Computed values

According to optB86b-vdW, the (110) face of BiLi [P4/mmm] (7.1 Å thick) has an electronic DOS in a window of about ±0.2 eV centered on the Fermi energy of 0.473 states/eV per atom.
According to HSE, C2NiSc [P4/nmm] has an electronic DOS in a window of about ±0.2 eV centered on the Fermi energy of 0.284 states/eV per atom.
At the MS0 level, As2KRh2 [I4/mmm] shows an electronic DOS in a window of about ±0.2 eV centered on the Fermi energy of 0.274 states/eV per atom.
At the r2SCAN+D3(BJ) level, a sheet of NbSn2S4Se2 [C2/m] (1 layer) shows an electronic DOS in a window of about ±0.2 eV centered on the Fermi energy of 0.214 states/eV per atom.
At the r²SCAN level, the (100) face of SnTiZr [I4/mmm] (7.9 Å thick) shows an electronic DOS in a window of about ±0.2 eV centered on the Fermi energy of 0.844 states/eV per atom, a degree of spin polarisation around EF of 3.65 % and a largest local spin magnetic moment μ_spin of 1.555 μB.
At the SOGGA level, InMg2PtSr [I4mm] shows an electronic DOS in a window of about ±0.2 eV centered on the Fermi energy of 0.535 states/eV per atom.
At the DFT-LDA level, the (100) face of CTa2Zr [Cmmm] (4.8 Å thick) shows an electronic DOS in a window of about ±0.2 eV centered on the Fermi energy of 1.181 states/eV per atom.
At the HSE level, a (001) slab of CmAs (film thickness ~12 Å) shows an electronic DOS in a window of about ±0.2 eV centered on the Fermi energy of 0.065 states/eV per atom, a degree of spin polarisation around EF of 87.26 % and a largest local spin magnetic moment μ_spin of 6.813 μB.
At the r²SCAN level, CrO4Sn [I-4m2] shows an electronic DOS in a window of about ±0.2 eV centered on the Fermi energy of 0.115 states/eV per atom, a degree of spin polarisation around EF of 100 % and a largest local spin magnetic moment μ_spin of 1.948 μB.
At the optB86b-vdW level, a (10-10) slab of Ge3La2Mg6 (about 7 Å thick, orientation given in the ordered crystal's axes, with lead in place of the outermost germanium) shows an electronic DOS in a window of about ±0.2 eV centered on the Fermi energy of 0.611 states/eV per atom.
At the HSE level, the (11-20) face of Al3Co2Ni [P3m1] (5.4 Å thick) shows an electronic DOS in a window of about ±0.2 eV centered on the Fermi energy of 0.287 states/eV per atom, a degree of spin polarisation around EF of 35.96 % and a largest local spin magnetic moment μ_spin of 2.072 μB.
According to DFT-LDA, the (11-20) face of N2SbU2 [P-3m1] (5.7 Å thick) has an electronic DOS in a window of about ±0.2 eV centered on the Fermi energy of 2.203 states/eV per atom, a degree of spin polarisation around EF of 86.34 % and a largest local spin magnetic moment μ_spin of 1.073 μB.
At the GGA-PBEsol level, MoN2V [P-6m2] shows an electronic DOS in a window of about ±0.2 eV centered on the Fermi energy of 0.456 states/eV per atom and an average vF of 4.425 10⁵ m/s.
At the HISS level, the (001) face of Fe5Hf6Ni [Immm] (13.2 Å thick) shows an electronic DOS in a window of about ±0.2 eV centered on the Fermi energy of 0.472 states/eV per atom.
At the r²SCAN level, the (110) face of As2LaU [P4/mmm] (5.9 Å thick) shows an electronic DOS in a window of about ±0.2 eV centered on the Fermi energy of 0.419 states/eV per atom, a degree of spin polarisation around EF of 85.68 % and a largest local spin magnetic moment μ_spin of 2.672 μB.
At the DFT-LDA level, the (110) surface of Hf2InB2 [Cmmm] (12.1 Å film) shows an electronic DOS in a window of about ±0.2 eV centered on the Fermi energy of 0.401 states/eV per atom.
According to HSE, the (100) surface of YZnSn2 [P4/nmm] (8.6 Å film) has an electronic DOS in a window of about ±0.2 eV centered on the Fermi energy of 0.328 states/eV per atom.
At the r²SCAN level, the (110) surface of TiTaFeCo [F-43m] (6.3 Å film) (remark: doubtful) shows an electronic DOS in a window of about ±0.2 eV centered on the Fermi energy of 0.731 states/eV per atom, a degree of spin polarisation around EF of -12.56 % and a largest local spin magnetic moment μ_spin of 1.692 μB.
According to HSE, the (110) surface of La4YIn5 [P4/mmm] (5.4 Å film) has an electronic DOS in a window of about ±0.2 eV centered on the Fermi energy of 0.645 states/eV per atom.
According to DFT-LDA, the (11-20) face of AgAu2InSb [P3m1] (8.6 Å thick) has an electronic DOS in a window of about ±0.2 eV centered on the Fermi energy of 0.331 states/eV per atom.
At the HLE17 level, the (10-11) face of FeNi6 [R-3] (4.1 Å thick) shows an electronic DOS in a window of about ±0.2 eV centered on the Fermi energy of 1.110 states/eV per atom and a largest local spin magnetic moment μ_spin of 3.117 μB.
At the r2SCAN+D3(BJ)+SOC level, the (100) face of MgPd5Zn2 [I4/mmm] (8.2 Å thick) shows an electronic DOS in a window of about ±0.2 eV centered on the Fermi energy of 0.238 states/eV per atom.
According to DFT-LDA, the (001) face of C3MoTi2 [Pnma] (4.6 Å thick) (remark: doubtful) has an electronic DOS in a window of about ±0.2 eV centered on the Fermi energy of 0.631 states/eV per atom.
According to r2SCAN+SOC, the (110) face of half-Heusler HfRuSb (8.8 Å thick) has an electronic DOS in a window of about ±0.2 eV centered on the Fermi energy of 0.949 states/eV per atom.
At the r2SCAN-L level, Al2NbNi [P4/mmm] shows an electronic DOS in a window of about ±0.2 eV centered on the Fermi energy of 0.439 states/eV per atom and an average vF of 4.328 10⁵ m/s.
At the GGA-PBEsol level, the (100) face of CaGa2Sn [Pnma] (10.7 Å thick) (remark: doubtful) shows an electronic DOS in a window of about ±0.2 eV centered on the Fermi energy of 0.343 states/eV per atom.
At the r2SCAN+rVV10 level, the (010) surface of PdNiSn4 [P21/c] (10.4 Å film) (remark: doubtful: the cells may differ in a second way, such as a distortion that only some of them made, so their differences needn't come from the stated change) shows an electronic DOS in a window of about ±0.2 eV centered on the Fermi energy of 0.363 states/eV per atom.
According to HSE, the (110) face of Pt3VZn2 [P4/mmm] (7.8 Å thick) has an electronic DOS in a window of about ±0.2 eV centered on the Fermi energy of 0.439 states/eV per atom.
According to GGA-PBEsol, the (010) face of OTi6 [Cmmm] (12.2 Å thick) has an electronic DOS in a window of about ±0.2 eV centered on the Fermi energy of 1.148 states/eV per atom.
According to r²SCAN, Nb2BAs [P63/mmc] has an electronic DOS in a window of about ±0.2 eV centered on the Fermi energy of 0.290 states/eV per atom.
According to GGA-PBEsol, the (110) surface of Ba3Ag2Zn4 [C2/m] (8.6 Å film) has an electronic DOS in a window of about ±0.2 eV centered on the Fermi energy of 0.672 states/eV per atom.
According to HSE12s, the (11-20) face of GaSc3Zn2 [P-3m1] (4.7 Å thick) has an electronic DOS in a window of about ±0.2 eV centered on the Fermi energy of 0.944 states/eV per atom.